First-principles data

compound	symmetry	system	method	mean nearest-neighbour distance [angstrom]	vertical distance between the film's topmost and bottommost nuclei [angstrom]	shortest interatomic distance d_min [angstrom]
CoCuAl	F-43m	(110) surface, 7.7 Å film	DFT-PBEsol	2.350	5.711	2.311